First-principles data

Crystal; Case; Method; Remark; Result
bond cleavage in SiCl2N(CH3)2* yielding N(CH3)2* and SiCl2* on a hexagonal MoSi2(10-11) surface terminated by Si atoms; -; optB88-vdW//rev-vdW-DF2; not checked against measurements; energy change of the surface reaction, each species adsorbed on its own -0.16 eV
surface reaction CH2CHCH_ads → CHCHCH_ads + H_ads on CoAl(110), Al/Co termination; -; r2SCAN+rVV10//rev-vdW-DF2; "not checked against measurements; the slab's lower magnetic state isn't used"; energy change of the surface reaction, each species adsorbed on its own -0.30 eV
reaction Ta((CH3)3CN)(CH3NCH2)(N(CH3)2)2* → Ta((CH3)3CN)(N(CH3)2)2* + CH3NCH2* on Al-terminated Al3Ta(110); -; optB88-vdW//rev-vdW-DF2; this method puts whole depositions too far uphill; energy change of the surface reaction, each species adsorbed on its own 0.30 eV
surface reaction Ti(NH3)Br_ads → Ti(NH2)Br_ads + H_ads on TiN(100), N/Ti termination; -; r2SCAN+rVV10//rev-vdW-DF2; this method puts whole depositions too far uphill; energy change of the surface reaction, each species adsorbed on its own -0.98 eV
reaction Ru(cyclo[CCHCHCHCH])(Cp)* → Ru(Cp)* + cyclo[CCHCHCHCH]* on Ru(10-11); -; RPBE//rev-vdW-DF2; this method puts whole depositions too far uphill; energy change of the surface reaction, each species adsorbed on its own -0.11 eV
Ta2O5 in non-crystalline form; reaction Ta-O + H2O → Ta-OH + H-O of one molecule with one Ta-O bond, one representative bond, d(Ta–O) = 2.07 Å, forming ∠Ta–O–Ta = 106° and 106°, attacked Ta bound to 6 O, leaving O to 3 Ta; PBE0-D3(BJ) on r2SCAN+rVV10 geometries; "the same calculation in r2SCAN+rVV10 missed its lab check on reaction energies; a learned potential made the glass; other bonds change too; the search is unsure in glasses with a metal; the attacked bond doesn't fully break"; E(product) − E(empty glass) − E(free molecule) 0.47 eV
non-crystalline SiO2 with 4.1 surface OH groups per square nanometer; "reaction O-H* + Ru(EtCp)2 → O-Ru(EtCp)* + EtCpH (Ru(EtCp)2 = bis(ethylcyclopentadienyl)ruthenium) at a full inhibitor layer of CF3COOH (bound by CF3COOH + OH* → C2O2F3* + H2O; 3.4 per nm²), surface cell area 1.45 nm²"; rev-vdW-DF2//r2SCAN+rVV10; "not checked against measurements; one patch of a glass that a learned potential made; the slab has a lower form"; ΔE, separated reactants → adsorbed products 1.79 eV
elementary step Al(Me-AMD)I* → AlI* + Me-AMD* over the Al–Ir-terminated (110) surface of IrAl; Me-amd: N,N'-dimethylacetamidinate; r2SCAN+rVV10//rev-vdW-DF2; this method puts whole depositions too far uphill; energy change of the surface reaction, each species adsorbed on its own 0.31 eV
the reaction CH2CHCHC* → CHCHCHC* + H* on Al-terminated θ-CuAl2(001); -; RPBE//rev-vdW-DF2; not checked against measurements; energy change of the surface reaction, each species adsorbed on its own 0.85 eV
bond scission of adsorbed BHCl2 that gives BHCl* and Cl* on rhodium (211); -; optB88-vdW//rev-vdW-DF2; not checked against measurements; energy change of the surface reaction, each species adsorbed on its own -0.95 eV
β-Si3N4(0001) with 6.0 NH2 and 6.0 NH per nm²; reaction N-H* + B2H6 → N-B2H5* + H2 (first ligand exchange), 1.50 nm² cell; r2SCAN+rVV10; "not checked against measurements; other bonds change too"; "reaction energy after desorption of the gaseous product, relative to the separated reactants -0.72 eV; reaction energy from separated reactants to adsorbed products, before desorption -0.77 eV; desorption energy of the gaseous product 0.05 eV"
otherwise pristine Si(001)-2×1 surface except for one C atom located just underneath the site; "reaction GeH3* → GeH2* + H* (decomposition of an adsorbed fragment; the group's H moves to a surface Si atom that is three or more bonds from its site, and its Ge atom bonds to a surface Si atom that is two bonds from its site) at the two atoms of one dimer (Si-GeH3 and Si-H), 2.36 nm² supercell"; HSE06-D3(BJ)//r2SCAN+rVV10; "not checked against measurements; other bonds change too"; reaction energy (ΔE_rxn) -1.59 eV